LAK on r2SCAN geometries predicts that an O atom (bonded to 2 Ga and 1 Zn; 3.15 Å from the defect) at an O vacancy holding one H (charge -1; as H on metal; the missing O was bonded to 1 In and 3 Zn; nearest metals In at 1.6 Å, In at 1.8 Å, Zn at 2.0 Å, Zn at 3.6 Å and In at 3.9 Å) in amorphous InGaZnO₄ generated with a cooling rate of 270 K/ps (remark: such values missed their lab check; a learned potential made the glass; metals trap two of the electrons, and in HSE06 such forms are almost never as stable as charge +1; includes a lasting rearrangement of the glass) has a C_Q(¹⁷O) of 5.20 MHz.